Computed values

| Formula | Theory | Remark | Result |
|---|---|---|---|
| one Al atom adsorbed on 6% biaxially tensile-strained free-standing pristine graphene | RPBE on r2SCAN+rVV10 geometries | not checked against measurements | barrier to pass through the sheet from where it lands 6.39 eV |
| Zn adatom on free-standing 1L 1H-MoSe₂ with a V_Mo + 3V_Se defect complex of adjacent sites, cut from the upper face | HSE06+rVV10 on r2SCAN+rVV10 geometries | not checked against measurements; leaving the opening costs more | barrier to pass through the sheet from where it lands (from above) 0.20 eV; barrier to pass through the sheet from where it lands (from below) 0.01 eV |
| one titanium atom on an unsupported GaS monolayer with one sulfur vacancy on the upper side | RPBE on r2SCAN+rVV10 geometries | not checked against measurements; a trap on the path costs more to leave; from below, a trap on the path costs more to leave; leaving the opening costs more | barrier to pass through the sheet from where it lands (from above) 1.38 eV; barrier to pass through the sheet from where it lands (from below) 0.38 eV |
| one Li atom on free-standing monolayer 1T-HfSe2 with one Se vacancy in the upper face | rev-vdW-DF2 on r2SCAN+rVV10 geometries | not checked against measurements; may not be converged; a trap on the path costs more to leave | barrier to pass through the sheet from where it lands (from above) 1.11 eV; barrier to pass through the sheet from where it lands (from below) 1.58 eV |
| one Ti atom on free-standing monolayer h-BN with a single B vacancy | HSE06+rVV10 on r2SCAN+rVV10 geometries | not checked against measurements; leaving the opening costs more | barrier to pass through the sheet from where it lands 1.27 eV |
| single Zr atom on freestanding pristine monolayer 1H-WS₂ | RPBE on r2SCAN+rVV10 geometries | not checked against measurements; assumes that the spin changes freely | barrier to pass through the sheet from where it lands 3.91 eV |
| single Mg atom on freestanding pristine monolayer 1H-MoSe₂ | r2SCAN+rVV10 | not checked against measurements; the saddle is unconfirmed; assumes that the spin changes freely | barrier to pass through the sheet from where it lands 3.23 eV |
| one W atom on free-standing monolayer 1H-MoS2 with two S vacancies, one in each face and as close as they can be, at 4% biaxial tension | HSE06+rVV10 on r2SCAN+rVV10 geometries | not checked against measurements; assumes that the spin changes freely | barrier to pass through the sheet from where it lands 1.67 eV |
| W adatom on a free-standing 1H-WSe₂ monolayer with a nearest-neighbour Se divacancy in the top layer | rev-vdW-DF2 on r2SCAN+rVV10 geometries | not checked against measurements; from below, a trap on the path costs more to leave; leaving the opening costs more | barrier to pass through the sheet from where it lands (from above) 1.74 eV; barrier to pass through the sheet from where it lands (from below) 0.10 eV |
| one Mn atom on free-standing graphene with a six-atom hole (one ring) whose 6 rim atoms each carry one F | r2SCAN+rVV10 | not checked against measurements; the top is a crossing of two electronic states; a trap on the path costs more to leave | barrier to pass through the sheet from where it lands 1.03 eV |
| one Ti atom on free-standing monolayer 1H-WS2 with two neighbouring S vacancies in the upper face | rev-vdW-DF2 on r2SCAN+rVV10 geometries | not checked against measurements | barrier to pass through the sheet from where it lands (from above) 3.88 eV; barrier to pass through the sheet from where it lands (from below) 1.42 eV |
| one Sb atom on free-standing monolayer 1H-MoSe2 with one Se vacancy in the upper face | rev-vdW-DF2 on r2SCAN+rVV10 geometries | not checked against measurements | barrier to pass through the sheet from where it lands (from above) 6.51 eV; barrier to pass through the sheet from where it lands (from below) 3.31 eV |
| Sr adatom on a free-standing 1H-MoS₂ monolayer with a nearest-neighbour S divacancy in the top layer | RPBE on r2SCAN+rVV10 geometries | not checked against measurements | barrier to pass through the sheet from where it lands (from above) 8.10 eV; barrier to pass through the sheet from where it lands (from below) 7.21 eV |
| one Co atom on free-standing graphene with a single C vacancy, at 6% biaxial tension | HSE06+rVV10 on r2SCAN+rVV10 geometries | not checked against measurements; leaving the opening costs more | barrier to pass through the sheet from where it lands 1.23 eV |
| one Pt atom on free-standing monolayer 1H-WSe2 with one Se vacancy in the upper face | r2SCAN+rVV10 | not checked against measurements | barrier to pass through the sheet from where it lands (from above) 5.01 eV; barrier to pass through the sheet from where it lands (from below) 1.56 eV |
| single Re atom on unsupported 1H-phase MoS₂ monolayer with one substitutional O at an upper-face S site | rev-vdW-DF2 on r2SCAN+rVV10 geometries | not checked against measurements; a trap on the path costs more to leave; from below, a trap on the path costs more to leave | barrier to pass through the sheet from where it lands (from above) 1.59 eV; barrier to pass through the sheet from where it lands (from below) 1.36 eV |
| one Hf atom on suspended single-layer 1H-WS₂ with two vertically aligned S vacancies, one per face | r2SCAN+rVV10 | not checked against measurements | barrier to pass through the sheet from where it lands 5.26 eV |
| isolated Sr atom on a suspended pristine 1T-SnS₂ monolayer | rev-vdW-DF2 on r2SCAN+rVV10 geometries | not checked against measurements; a trap on the path costs more to leave | barrier to pass through the sheet from where it lands 2.04 eV |
| isolated Ga atom on a suspended pristine 1T-PtS₂ monolayer | RPBE on r2SCAN+rVV10 geometries | not checked against measurements; a trap on the path costs more to leave | barrier to pass through the sheet from where it lands 2.80 eV |
| Hf adatom on free-standing monovacancy graphene (one C atom missing) | r2SCAN+rVV10 | not checked against measurements; leaving the opening costs more | barrier to pass through the sheet from where it lands 5.13 eV |
| single In atom on unsupported monolayer hexagonal BN with one B vacancy at 2% equibiaxial tensile strain | RPBE on r2SCAN+rVV10 geometries | not checked against measurements | barrier to pass through the sheet from where it lands 0.93 eV |
| one Sn atom on free-standing monolayer h-BN with a single B vacancy whose 3 rim atoms are replaced by O | r2SCAN+rVV10 | not checked against measurements; assumes that the spin changes freely | barrier to pass through the sheet from where it lands 4.83 eV |
| one Ni atom on free-standing graphene with a single C vacancy, at 2% biaxial tension | RPBE on r2SCAN+rVV10 geometries | not checked against measurements; leaving the opening costs more | barrier to pass through the sheet from where it lands 1.64 eV |
| one Ga atom on free-standing monolayer 1H-MoS2 with two neighbouring empty S columns | r2SCAN+rVV10 | not checked against measurements; leaving the opening costs more | barrier to pass through the sheet from where it lands 1.17 eV |
| 1T-PtSe₂ monolayer, free-standing, with one top-side Se point vacancy and one Sb atom | RPBE on r2SCAN+rVV10 geometries | not checked against measurements; may not be converged | barrier to pass through the sheet from where it lands (from above) 2.80 eV; barrier to pass through the sheet from where it lands (from below) 1.09 eV |
| Sr single atom on freestanding graphene with a one-hexagon pore whose 6 edge atoms are singly passivated by H | RPBE on r2SCAN+rVV10 geometries | not checked against measurements; assumes that the spin changes freely | barrier to pass through the sheet from where it lands 1.62 eV |
| one Mo atom adsorbed on 6% biaxially tensile-strained free-standing pristine graphene | HSE06+rVV10 on r2SCAN+rVV10 geometries | not checked against measurements; assumes that the spin changes freely | barrier to pass through the sheet from where it lands 3.39 eV |
| one B atom on free-standing monolayer h-BN with a single B vacancy | r2SCAN+rVV10 | r2SCAN+rVV10 missed the one such barrier measured; the atom falls into the opening, which then holds it; leaving the opening costs more; changing places with one of the sheet's atoms may be far easier | barrier to pass through the sheet from where it lands 0.00 eV |
| 1T-PtSe₂ monolayer, free-standing, with one top-side Se point vacancy and one Co atom | r2SCAN+rVV10 | not checked against measurements; from below, a trap on the path costs more to leave; assumes that the spin changes freely | barrier to pass through the sheet from where it lands (from above) 1.99 eV; barrier to pass through the sheet from where it lands (from below) 0.98 eV |
| 1T-PtSe₂ monolayer, free-standing, with adjacent upper-face and lower-face Se vacancies at minimum separation and one V atom | RPBE on r2SCAN+rVV10 geometries | not checked against measurements; may not be converged; a trap on the path costs more to leave; leaving the opening costs more | barrier to pass through the sheet from where it lands 0.41 eV |
| one Au atom adsorbed on 4% biaxially tensile-strained free-standing pristine graphene | r2SCAN+rVV10 | not checked against measurements | barrier to pass through the sheet from where it lands 9.14 eV |
| single V atom on unsupported 1H-phase MoS₂ monolayer with one substitutional O at an upper-face S site | HSE06+rVV10 on r2SCAN+rVV10 geometries | not checked against measurements; assumes that the spin changes freely | barrier to pass through the sheet from where it lands (from above) 2.67 eV; barrier to pass through the sheet from where it lands (from below) 2.19 eV |